DFT results

Formula, Space group, Case, Theory, Remark, Result
hexagonal AuScSi, No. 187, -1.5% biaxial strain parallel to (0001), DFT-r2SCAN, -, strain energy Es 8.331 meV atom⁻¹; mean in-plane stress σ∥ (positive = tensile) -5.077 GPa
trigonal HfSi₅C₆, No. 156, -, GFN1-xTB (tight binding), doubtful, direction-averaged hole mass mh (harmonic mean) 2.015 m0